thermal ALD of NbSi2 on Si-terminated NbSi2(10-12) from NbH3Cp2, then Si3H8, doses: 10 Pa for 2 s then 100 Pa for 10 s, with 5 s purges by a mean-field microkinetic model on rev-vdW-DF2 (worse than guessing on published processes) (remark: this model missed its lab check; the model has no sink for the precursor's carbon, so any that stays limits growth; saturation is unsure, as dense layers rebuild the surface; no growth of NbSi2, with solid SiC favoured; that may be false, as this functional puts deposition too far uphill) -> net Nb GPC at 400 °C 0.00 atoms/nm², net Si GPC at 400 °C 0.00 atoms/nm²